Computed values

Bi₃Sb₅S₆Se₆, sheet by r2SCAN+rVV10 (remark: doubtful: it includes the strain energy of another functional's geometry) -> mixing energy relative to isostructural Bi₄S₃Se₃ and Sb₄S₃Se₃ sheets -4.980 meV atom⁻¹